Calculated properties

Crystal	System	Method	Remark	Result
acid-hydrolytic rupture of the Si–N linkage of SiF3-NHSi(NH2)3 (a molecular model of silicon nitride) by H3O⁺ in aqueous media	plus 3 explicit H2O, etchant conc. 1 M, proceeding associatively	ωB97M-V/C-PCM//B3LYP-D4	this method missed its lab check	relative Gibbs energy of TS4 (Si-N bond breaking, 25 °C, separated reactants set to zero) -27.2 kJ/mol; ΔG of the product complex vs. separated reactants (25 °C) -71.5 kJ/mol
cleavage of the Si–Ge bond by aqueous F⁻ in the SiF3-Ge(SiH3)3 cluster model of SiGe	plus 3 explicit H2O, etchant conc. 1 M, proceeding associatively	PBE0-D3(BJ)/SMD//B3LYP-D4	this method missed its lab check; in ωB97M-V/SMD it lies below a neighboring minimum, so is no barrier from that side	G(TS4) − G(separated reactants) for H transfer at 25 °C -17.0 kJ/mol
aqueous reaction Si(NH2)2(OH)-N(SiH3)2 + HF + H3PO4 (Si–N cleavage, silicon nitride cluster model)	associative mechanism, 3 additional explicit waters, preformed etchant complex at 1 mol/L	ωB97M-V/C-PCM//B3LYP-D4	this method missed its lab check	relative Gibbs energy of TS4 (Si-O bond breaking, 25 °C, separated reactants set to zero) -41.2 kJ/mol; free energy of the adduct INT4 relative to the isolated reactants at 25 °C -60.3 kJ/mol; Gibbs energy of the fifth transition state relative to the separated reactants (Si-O forms, 25 °C) -40.4 kJ/mol; ΔG of the fifth intermediate (adduct) vs. separated reactants at 25 °C -65.5 kJ/mol; Gibbs energy of the sixth transition state relative to the separated reactants (2 H transfers, 25 °C) -41.7 kJ/mol; INT6 adduct free energy at 25 °C referenced to infinitely separated reactants -64.7 kJ/mol
oxidative attack of HO2⁻ on the Si–Si bond of the SiF3–SiH2SiH3 cluster model of Si in water	with 3 extra water molecules treated explicitly, 1 mol L⁻¹ etchant, oxidation via a multistep mechanism	DLPNO-CCSD(T)/CBS//B3LYP-D4 plus ωB97M-V/SMD solvation	this method missed its lab check	Gibbs energy of the fourth transition state relative to the separated reactants (2 Si-O bonds form, Si-Si breaks, O-O breaks and H transfer, 25 °C) -28.2 kJ/mol; ΔG of the product complex vs. separated reactants (25 °C) -603.6 kJ/mol
H3PO4 attack in water on the Si-O bond of SiF-O at a corner of the otherwise H-terminated prism Si6O9, on its inter-triangle edge (cluster model of SiO2)	plus 3 explicit H2O, etchant conc. 1 M, proceeding associatively	r²SCAN-D4/SMD//B3LYP-D4	this method missed its lab check; the vibrations don't confirm a saddle	relative Gibbs energy of TS4 (Si-O bond breaking, 25 °C, separated reactants set to zero) 60.0 kJ/mol
H3PO4 attack on a Hf(OH)3-OHf(OH)3 cluster representing HfO2 with Hf–O bond rupture in aqueous medium	1 further explicit water, [etchant] = 1 M, path with the metal binding the incoming group first	ωB97M-V/SMD//B3LYP-D4	this method missed its lab check; includes the metal's uptake of water; the metal may hold too few waters; forms with a further bridge, which can be much lower, were left out	relative Gibbs energy of TS4 (Hf-O bond breaking, 25 °C, separated reactants set to zero) -69.5 kJ/mol; ΔG of the product complex vs. separated reactants (25 °C) -73.9 kJ/mol
Zr–O bond cleavage in Zr(OH)3-OZr(OH)3 (a cluster model of ZrO2) by HF2⁻ in aqueous solution	1 further explicit water, [etchant] = 1 M, path with the metal binding the incoming group first	r²SCAN-D4/SMD//B3LYP-D4	this method missed its lab check; in ωB97M-V/SMD it lies below a neighboring minimum, so is no barrier from that side; includes the metal's uptake of water; the metal may hold too few waters; with so few waters the separated reactants lie too high, so the etchant seems too reactive; forms with a further bridge, which can be much lower, were left out	relative Gibbs energy of TS4 (Zr-O bond breaking, 25 °C, separated reactants set to zero) -73.5 kJ/mol
Si-N hydrolysis at Si(NH2)2-NH in the silicon nitride model ring Si(NH2)2NH(SiH2NH)3 (aq)	+3 explicit H2O, pure H2O, associative	r²SCAN-D4/SMD//B3LYP-D4	this method missed its lab check	relative Gibbs energy of TS4 (Si-N bond breaking, 25 °C, separated reactants set to zero) 21.8 kJ/mol; ΔG of the product complex vs. separated reactants (25 °C) -46.6 kJ/mol
HF/HCl attack on the Si–O bond of Si(NH2)2(OH)–OSiH3 (SiON cluster model) in water	associative mechanism, 3 additional explicit waters, preformed etchant complex at 1 mol/L	LC-ωPBE-D3(BJ)/SMD//B3LYP-D4	this method missed its lab check	Gibbs free energy of TS4 (Si–O bond formation) relative to the separated reactants at 25 °C -87.5 kJ/mol; free energy of the adduct INT4 relative to the isolated reactants at 25 °C -105.6 kJ/mol; ΔG of the fifth intermediate (adduct) vs. separated reactants at 25 °C -90.1 kJ/mol; INT6 adduct free energy at 25 °C referenced to infinitely separated reactants -79.8 kJ/mol; relative free energy of TS7 with respect to the isolated reactants (Si-O bond scission, at 25 °C) -71.9 kJ/mol; ΔG of the product complex vs. separated reactants (25 °C) -100.6 kJ/mol
H3O⁺-promoted acid hydrolysis of the Si–O bond of the SiF3–OB(OH)2 cluster in water (model of borosilicate glass)	plus 3 explicit H2O, etchant conc. 1 M, proceeding associatively	PBE0-D3(BJ)/SMD//B3LYP-D4	this method missed its lab check; probably too high, as the hydronium must stay beside the bond	relative Gibbs energy of TS4 (Si-O bond breaking, 25 °C, separated reactants set to zero) 59.8 kJ/mol
the aqueous cleavage of the Si-O bond of SiF3-OSn(OH)3 (a cluster model of a silicate of Sn) by water	3 further explicit waters, in pure water, associative path	LC-ωPBE-D3(BJ)/SMD//B3LYP-D4	this method missed its lab check; no saddle was found, so a constrained structure stands in for it; includes the metal's uptake of water; the metal may hold too few waters; forms with a further bridge, which can be much lower, were left out	relative Gibbs energy of TS4 (Si-O bond breaking, 25 °C, separated reactants set to zero) -14.1 kJ/mol